Computed values

| Compound | Symmetry | Theory | Remark | ΔH_mix relative to Ag2CdSiS4 (Pmn21) and Ag2CdGeS4 (Pmn21) [meV per atom] |
|---|---|---|---|---|
| ordered Ag2CdSi0.5Ge0.5S4 | No. 6 | HSE06 | doubtful: it includes the strain energy of another functional's geometry | 0.411 |